First-principles data

At the HSE06+D3 level, monoclinic CCl₃F₃Ge (C2/m, No. 12) (+2% [100] uniaxial strain) shows a theoretical minimum direct band gap of 6.490 eV.
At the GW (G₀W₀@r2SCAN) level, orthorhombic SnLi₈GeO₈ (Amm2, No. 38) (applied [010]–[001] shear of +3%) shows a theoretical energy band gap of 5.99 eV.
At the MACE-MPA-0 (machine-learned potential) level, orthorhombic FeNi₂ intermetallic (Pnma, No. 62) shows a bulk modulus of 195 GPa.
At the r2SCAN+D3(BJ) level, triclinic C₆H₁₆Al₂Cl₄N₂ (P1̄, No. 2) shows an atomic volume of 11.2 Å3/atom.
At the HSE06 level, cubic strontium nickel oxide Sr₃NiO₄ (Pm3̄m, No. 221) (remark: not the ground state) shows a direction-averaged hole mass mh (harmonic mean) of 0.954 m_0 and a largest local magnetic moment (spin contribution) of 1.785 μB.
According to PBEsol, orthorhombic Ag₂SiSeTe₂ (Cmc2₁, No. 36) (biaxial ε∥ = +0.8%, (100) plane) has an atomic volume of 27.6 Å3/atom.
At the r²SCAN level, rhombohedral titanium vanadium molybdenum oxide TiVMo₂O₆ (R3, No. 146) (+1% [0001] uniaxial strain) (remark: doubtful) shows a total magnetic moment per atom of 0.31 Bohr magnetons per atom.
At the PET-MAD-S 1.6 (machine-learned potential) level, orthorhombic SnGeSi₈ (Imm2, No. 44) shows an atomic volume of 21.7 Å3/atom.
At the r2SCAN-L level, hexagonal Nb₂IrAl₃ intermetallic (P6₃/mmc, No. 194) (remark: doubtful: it includes the strain energy of another functional's geometry) shows a formation energy from the elements of -0.67 eV/atom.
According to r2SCAN+D3(BJ), O1-NiO₂ (applied [112̄0]–[11̄00] shear of +3.38%) (remark: doubtful) has a direction-averaged hole mass mh (harmonic mean) of 3.057 m_0.
According to MACE-MPA-0 (machine-learned potential), τ-AlMn (remark: doubtful: it relaxed to a cell whose proportions differ from the given one's by over 8%) has an atomic volume of 13.3 Å3/atom.
At the HSE06 level, tetragonal In₂PAs (P4/mmm, No. 123) shows a D(E) averaged from about 0.2 eV below to about 0.2 eV above EF of 0.437 states/eV per atom and a mean Fermi speed of 7.747 10⁵ m/s.
According to PBEsol, Pb2H3Cl (P-3m1) has an atomic volume of 16.2 Å3/atom.
At the rev-vdW-DF2 level, Pt3SSe5 (P31m) shows a polycrystalline shear modulus in the Voigt-Reuss-Hill approximation of 36.24 GPa, a VRH Young's modulus of 89.94 GPa, a C11 of 178.6 GPa, a C12 of 59.36 GPa, a C13 of 36.19 GPa and a C33 of 42.41 GPa.
At the PBEsol level, orthorhombic lutetium palladium boride Lu₂Pd₅B₄ (Fmmm, No. 69) shows a D(E) averaged from about 0.4 eV below to about 0.4 eV above EF of 0.502 states/eV per atom.
According to MACE-MPA-0 (machine-learned potential), orthorhombic Ta₃FePt intermetallic (Cmme, No. 67) has a formation energy from the elements of -0.25 eV/atom.
At the r²SCAN level, tetragonal Ru₂PtAl₃ intermetallic (P4/mmm, No. 123) (pressure: 5 GPa) shows an atomic volume of 13.2 Å3/atom.
At the PET-MAD-S 1.6+D3(BJ) (machine-learned potential) level, hexagonal RuN₃O₃Br (P6₃mc, No. 186) shows a lowest zone-centre optic mode frequency (negative when imaginary) of -125.6 cm^-1.
At the HISS level, rhombohedral Ba₂NiAl intermetallic (R3m, No. 160) shows a D(E) averaged from about 0.2 eV below to about 0.2 eV above EF of 0.936 states/eV per atom and a mean Fermi speed of 3.268 10⁵ m/s.
According to r²SCAN, GaVO4 (Pnc2) has a theoretical energy band gap of 2.27 eV.
According to TPSS, tetragonal MgZrZn intermetallic (P4/nmm, No. 129) has a D(E) averaged from about 0.2 eV below to about 0.2 eV above EF of 0.565 states/eV per atom.
According to r²SCAN, monoclinic FePt₅ intermetallic (C2/m, No. 12) has a D(E) averaged from about 0.2 eV below to about 0.2 eV above EF of 0.794 states/eV per atom, a spin polarisation near the Fermi level of -14.42 % and a largest local magnetic moment (spin contribution) of 3.413 μB.
At the PBEsol+SOC level, Ir2Rh3Ag (P3m1) shows a D(E) averaged from about 0.2 eV below to about 0.2 eV above EF of 1.264 states/eV per atom.
According to LAK, tetragonal scandium silver oxide ScAg₂O₄ (I4₁/a, No. 88) (+1.5% [001] uniaxial strain) (remark: doubtful: the average over energy may be far from the value at the Fermi level itself, and can even change the other way) has a D(E) averaged from about 0.4 eV below to about 0.4 eV above EF of 0.511 states/eV per atom.
According to DSH, sanmartinite (WZnO₄) has a theoretical minimum direct band gap of 5.266 eV.
According to HISS, trigonal Sn₄TeS₇ (P3m1, No. 156) (biaxial ε∥ = -1.5%, (0001) plane) has a CBM effective mass of 0.42 m_0.
At the SevenNet-0 (machine-learned potential) level, tetragonal V₅Cr₄ intermetallic (I4/mmm, No. 139) (remark: without LO-TO splitting) shows a top zone-centre optical mode of 248 cm^-1.
At the r2SCAN+SOC level, Hf3Ga2 (P4/mbm) shows a formation energy from the elements of -0.52 eV/atom.
At the DD-RSH-CAM level, triclinic C₁₀H₁₆N₂S₂ (P1̄, No. 2) (pressure: 1 GPa) shows a theoretical minimum direct band gap of 4.799 eV.
According to r²SCAN, chalcopyrite SnCdAs₂ (I4̄2d, No. 122) has a bulk modulus of 55 GPa.
According to AM05, Li8In (I4/mmm) has a formation energy from the elements of -0.10 eV/atom.
According to HISS, trigonal mercury magnesium telluride Hg₂MgTe₃ (P3̄m1, No. 164) has a D(E) averaged from about 0.2 eV below to about 0.2 eV above EF of 0.390 states/eV per atom.